1. a-InGaZnO4 (low density, 4.75 g/cc), O atom (bonded to 2 In and 2 Zn; 3.48 Å from the defect) at an O vacancy (charge +2; the missing O was bonded to 3 In and 1 Ga; nearest metals In at 2.0 Å, Ga at 2.2 Å, In at 2.4 Å, In at 2.8 Å and Zn at 3.5 Å): r2SCAN (remark: not checked against measurements; a learned potential made the glass; without the cell's charged background, about 0.2 eV higher per unit of positive charge; with the core hole its sign may differ) initial-state O 1s binding-energy shift (relative to its element's mean in the defect-free film) 0.44 eV, initial-state O 1s binding-energy shift (relative to the same atom without the defect) -0.09 eV